First-principles data

We ran a hydrogen-like model (on r2SCAN's band mass) on Li at an interstitial site (Liᵢ) in bixbyite indium(III) oxide (#206) (remark: a hydrogen-like estimate) and found that its DD-RSH-CAM donor transition level below the conduction band minimum is 0.03 eV and its deepest defect level from the nearest band edge (DD-RSH-CAM) is 0.03 eV. We ran DFT-HSE06 on Cr₂HgMg₂₈CaO₃₂ (#69) and found that its calculated energy gap is 1.99 eV. When MnCuTe₄ (#10) is calculated with r2SCAN+rVV10, the minimum site-exchange energy of two unlike atoms is 0.45 eV. When In₄Bi₂S₉ (#11) is calculated with HSE06+D3, the net spin moment is 0.00 μB per atom. We ran DFT-r2SCAN on Cu₃IrLa₂ (#166) and found that its net spin moment is 0.00 μB per atom. We ran an optimally tuned hybrid (PBE-based) on wurtzite zinc(II) oxide and found that its SR exact-exchange weight from optimal tuning is 26.9 % and its spatial spread of the Wannier orbital on which the hybrid functional is tuned is 0.98 Å². When the (100) surface of MnPdTe4 (C2/m) is calculated with RPBE (remark: on (100), next to Te), the activation barrier Ea for dissociating gaseous O₂ on the surface, calculated with the RPBE functional is 0.74 eV, the RPBE transition-state energy for O₂ dissociation is 0.74 eV and the DFT-RPBE energy of side-by-side O₂ dissociation products is -0.30 eV. When a Ga₃Fe₅Ge₂(010) slab (#63) is calculated with DFT-r2SCAN, the electron work function is 4.69 eV. We ran DFT-HSE06 on CaPbO3 (Pnma) and found that its net spin moment is 0.00 μB per atom. We ran r2SCAN+rVV10 on In₂BaTe₄ (#66) and found that its density is 5.51 g/cm3, its energy relative to competing phases is -56 meV per atom and its E_coh is 3.46 eV atom⁻¹. When CoFeGe₄ (#97) is calculated with the RPA on formation and cohesion (on r2SCAN's orbitals) (remark: from ferromagnetic hcp Co), the formation energy from exact exchange plus RPA correlation (EXX+RPA) is 0.06 eV atom⁻¹. When ordered CaZrSn₀.₂₅Ge₁.₇₅O₇ (#1) is calculated with DFT-r2SCAN, the modulus of rigidity (G) is 49 GPa and the Young modulus is 130 GPa.